First-principles data

Calculations on one carbon atom captured by a single vacancy in ruthenium (P6₃/mmc) (vacancies in thermal equilibrium, CH₄ and H₂ partial pressures of 1 bar each, neglecting compound formation) with RPBE on rescaled r²SCAN geometries (remark: not checked against measurements) yield a base-10 logarithm of the solid solubility of carbon at 100 °C in atoms per matrix atom of -52.1, a base-10 logarithm of the solid solubility of carbon at 400 °C in atoms per matrix atom of -26.1 and a base-10 logarithm of the solid solubility of carbon at 800 °C in atoms per matrix atom of -13.9.
With RPBE on rescaled r²SCAN geometries, we obtain for the Cᵢ defect in ruthenium aluminide (Pm3̄m) (CH₄/H₂ atmosphere at 1 bar per gas, in the absence of compound formation) (remark: not checked against measurements) a base-10 logarithm of the solid solubility of carbon at 100 °C in atoms per matrix atom of -25.1, a base-10 logarithm of the solid solubility of carbon at 400 °C in atoms per matrix atom of -11.6 and a base-10 logarithm of the solid solubility of carbon at 800 °C in atoms per matrix atom of -5.1.